Calculated properties

We ran GGA-PBEsol on a freestanding sheet of FeS (remark: doubtful: the cells may be in different spin or electronic states, so their differences needn't come from the stated change) and found that its average nearest-neighbor distance ⟨d_NN⟩ is 2.147 Å, its vertical distance between the top and bottom atoms is 2.425 Å, its unit-cell edge length a is 3.542 Å and its average S-site bond length (4 nearest neighbors) is 2.147 Å.
We ran GGA-PBEsol on Ge3C [Pmn21] (on the lattice of Si3C) and found that its average nearest-neighbor distance ⟨d_NN⟩ is 1.940 Å and its average distance from the Ge site to the atoms in its nearest-neighbour shell is 1.951 Å.
We ran GGA-PBEsol on MgCrPBr [Pmm2] (+4.5% shear strain between [010] and [001]) and found that its average nearest-neighbor distance ⟨d_NN⟩ is 2.431 Å, its shortest Mg–neighbor distance in the first coordination shell is 2.453 Å and its distance from magnesium to the furthest atom in its first coordination sphere is 2.689 Å.
We ran GGA-PBE on B4 MgO (+3.6% shear strain between [1-100] and [0001]) and found that its average nearest-neighbor distance ⟨d_NN⟩ is 1.987 Å, its shortest O–neighbor distance in the first coordination shell is 1.986 Å and its distance from oxygen to the furthest atom in its first coordination sphere is 2.005 Å.
We ran GGA-PBE on SnS [Fm-3m] (on the lattice of PbS) and found that its average nearest-neighbor distance ⟨d_NN⟩ is 3.005 Å and its average Sn-site bond length (6 nearest neighbors) is 3.005 Å.
When perovskite BaZrS3 [Pnma] (+3% biaxial strain in the (010) plane, other dimensions held) is calculated with GGA-PBEsol, the average nearest-neighbor distance ⟨d_NN⟩ is 2.691 Å, the shortest Ba–neighbor distance in the first coordination shell is 3.219 Å and the distance from barium to the furthest atom in its first coordination sphere is 3.489 Å.
We ran GGA-PBEsol on Au3Ag2In2Bi3 [C2/m] (+1.5% shear strain between [100] and [010]) and found that its average nearest-neighbor distance ⟨d_NN⟩ is 2.820 Å, its shortest Au–neighbor distance in the first coordination shell is 2.745 Å and its distance from gold to the furthest atom in its first coordination sphere is 3.198 Å.
We ran GGA-PBEsol on Ga2AsSb [R3m] (on the lattice of Ga2PSb) and found that its average nearest-neighbor distance ⟨d_NN⟩ is 2.472 Å and its average As-site bond length (4 nearest neighbors) is 2.457 Å.
When willemite-II Si3N4 (+3% biaxial strain in the (001) plane, other dimensions held) is calculated with GGA-PBEsol, the average nearest-neighbor distance ⟨d_NN⟩ is 1.779 Å, the shortest Si–neighbor distance in the first coordination shell is 1.779 Å and the distance from silicon to the furthest atom in its first coordination sphere is 1.785 Å.
We ran GGA-PBE on FeGeO3 [C2/c] (+3% biaxial strain in the (001) plane, other dimensions held) and found that its average nearest-neighbor distance ⟨d_NN⟩ is 1.835 Å, its shortest Fe–neighbor distance in the first coordination shell is 1.969 Å and its distance from iron to the furthest atom in its first coordination sphere is 2.383 Å.
When In2GaAlO6 [P-6m2] (+3% biaxial strain in the (11-20) plane, other dimensions held) is calculated with GGA-PBE, the average nearest-neighbor distance ⟨d_NN⟩ is 2.026 Å, the shortest In–neighbor distance in the first coordination shell is 2.238 Å and the distance from indium to the furthest atom in its first coordination sphere is 2.271 Å.
When Sn3Ge [P-4m2] (-2.4% biaxial strain in the (001) plane, other dimensions held) is calculated with GGA-PBE, the average nearest-neighbor distance ⟨d_NN⟩ is 2.715 Å, the shortest Sn–neighbor distance in the first coordination shell is 2.684 Å and the distance from tin to the furthest atom in its first coordination sphere is 2.807 Å.
We ran GGA-PBEsol on InGa2AlP4 [P-4m2] (+4.5% uniaxial strain along [001], other dimensions held) and found that its average nearest-neighbor distance ⟨d_NN⟩ is 2.423 Å, its shortest Ga–neighbor distance in the first coordination shell is 2.400 Å and its distance from gallium to the furthest atom in its first coordination sphere is 2.412 Å.
When AgInCuSn [Pmn21] (+1.2% shear strain between [100] and [010]) is calculated with GGA-PBEsol, the average nearest-neighbor distance ⟨d_NN⟩ is 2.692 Å, the shortest Sn–neighbor distance in the first coordination shell is 2.713 Å and the distance from tin to the furthest atom in its first coordination sphere is 3.321 Å.
When SiGe [Cc] (-3% biaxial strain in the (010) plane, other dimensions held) is calculated with GGA-PBEsol, the average nearest-neighbor distance ⟨d_NN⟩ is 2.335 Å, the shortest Ge–neighbor distance in the first coordination shell is 2.345 Å and the distance from germanium to the furthest atom in its first coordination sphere is 2.417 Å.
We ran GGA-PBE on MgCd2S3 [P63mc] (+2% biaxial strain in the (10-10) plane, other dimensions held) and found that its average nearest-neighbor distance ⟨d_NN⟩ is 2.547 Å, its shortest S–neighbor distance in the first coordination shell is 2.506 Å and its distance from sulfur to the furthest atom in its first coordination sphere is 2.610 Å.
We ran rev-vdW-DF2 on ZrMoCl4 [P2/m] (on the lattice of VMoCl4) and found that its average nearest-neighbor distance ⟨d_NN⟩ is 2.517 Å and its average Zr-site bond length (6 nearest neighbors) is 2.574 Å.
We ran LDA on Fe2Co3Ni3 [P-4m2] (+1% biaxial strain in the (001) plane, other dimensions held) and found that its average nearest-neighbor distance ⟨d_NN⟩ is 2.432 Å, its shortest Co–neighbor distance in the first coordination shell is 2.431 Å and its distance from cobalt to the furthest atom in its first coordination sphere is 2.473 Å.
When Ba2ZrTiO6 [P4/mmm] (+4.5% shear strain between [001] and [110]) is calculated with GGA-PBE, the average nearest-neighbor distance ⟨d_NN⟩ is 2.196 Å, the shortest O–neighbor distance in the first coordination shell is 1.998 Å and the distance from oxygen to the furthest atom in its first coordination sphere is 2.126 Å.
When C14 TaMn2 (+1.6% biaxial strain in the (0001) plane, other dimensions held) is calculated with GGA-PBEsol, the average nearest-neighbor distance ⟨d_NN⟩ is 2.497 Å, the shortest Mn–neighbor distance in the first coordination shell is 2.332 Å and the distance from manganese to the furthest atom in its first coordination sphere is 2.491 Å.
We ran GGA-PBEsol on Cd2ZnTe3 [Cmc21] (+2% biaxial strain in the (010) plane, other dimensions held) and found that its average nearest-neighbor distance ⟨d_NN⟩ is 2.726 Å, its shortest Zn–neighbor distance in the first coordination shell is 2.652 Å and its distance from zinc to the furthest atom in its first coordination sphere is 2.703 Å.
When Ru2CuAl6 [C2/m] (+1.5% shear strain between [010] and [100]) is calculated with r²SCAN, the average nearest-neighbor distance ⟨d_NN⟩ is 2.563 Å, the shortest Al–neighbor distance in the first coordination shell is 2.538 Å and the distance from aluminum to the furthest atom in its first coordination sphere is 3.178 Å.
When Sc2Mg [P63/mmc] (on the lattice of Sc2Al) is calculated with r²SCAN, the average nearest-neighbor distance ⟨d_NN⟩ is 2.911 Å and the average Mg-site bond length (11 nearest neighbors) is 3.086 Å.
When La2GaAlO6 [R-3] (on the lattice of In2GaAlO6) is calculated with GGA-PBEsol, the average nearest-neighbor distance ⟨d_NN⟩ is 1.974 Å and the average La-site bond length (6 nearest neighbors) is 2.558 Å.
We ran GGA-PBEsol on LiMgZnMn3O8 [R3m] (-2.25% biaxial strain in the (0001) plane, other dimensions held) and found that its average nearest-neighbor distance ⟨d_NN⟩ is 1.892 Å, its shortest Mg–neighbor distance in the first coordination shell is 2.005 Å and its distance from magnesium to the furthest atom in its first coordination sphere is 2.014 Å.
When CdZn2Ga2O6 [R3m] (on the lattice of CdZn2In2O6) is calculated with GGA-PBE, the average nearest-neighbor distance ⟨d_NN⟩ is 2.080 Å and the average distance from the Ga site to the atoms in its nearest-neighbour shell is 2.134 Å.
When GeSi5C5Sn [P3m1] (+2.4% biaxial strain in the (0001) plane, other dimensions held) is calculated with rev-vdW-DF2, the average nearest-neighbor distance ⟨d_NN⟩ is 1.993 Å, the shortest Ge–neighbor distance in the first coordination shell is 2.504 Å and the distance from germanium to the furthest atom in its first coordination sphere is 2.504 Å.
We ran GGA-PBEsol on Ga2AlP2Sb [Imm2] (-2.25% biaxial strain in the (001) plane, other dimensions held) and found that its average nearest-neighbor distance ⟨d_NN⟩ is 2.388 Å, its shortest Ga–neighbor distance in the first coordination shell is 2.353 Å and its distance from gallium to the furthest atom in its first coordination sphere is 2.545 Å.
When a freestanding sheet of VSSe (on the lattice of MoSSe) is calculated with r²SCAN, the average nearest-neighbor distance ⟨d_NN⟩ is 2.399 Å, the vertical distance between the top and bottom atoms is 3.193 Å and the average V-site bond length (6 nearest neighbors) is 2.425 Å.
We ran GGA-PBEsol on RuNiAl4 [I4/mmm] (-1.5% biaxial strain in the (001) plane, other dimensions held) and found that its average nearest-neighbor distance ⟨d_NN⟩ is 2.469 Å, its shortest Ni–neighbor distance in the first coordination shell is 2.469 Å and its distance from nickel to the furthest atom in its first coordination sphere is 2.706 Å.
We ran GGA-PBEsol on BaTiO3 [Pm] (+1.5% biaxial strain in the (001) plane, other dimensions held) (remark: doubtful) and found that its average nearest-neighbor distance ⟨d_NN⟩ is 2.101 Å, its shortest O–neighbor distance in the first coordination shell is 1.832 Å and its distance from oxygen to the furthest atom in its first coordination sphere is 2.023 Å.
We ran GGA-PBEsol on a freestanding sheet of PdTa2S5Se (+3% uniaxial strain along a shortest lattice vector, other dimensions held) and found that its average nearest-neighbor distance ⟨d_NN⟩ is 2.409 Å, its vertical distance between the top and bottom atoms is 3.558 Å, its shortest Pd–neighbor distance in the first coordination shell is 2.316 Å and its distance from palladium to the furthest atom in its first coordination sphere is 2.442 Å.